Computed values

intermetallic RuCoCu₂ in P4/mmm, (110) facet, 5.3 Å film / PET-OMat-S (machine-learned potential) / surface energy 1.99 J/m²
CuZnAs in P63mc, (11-20) surface, 6.2 Å film / r2SCAN / surface energy 0.68 J/m²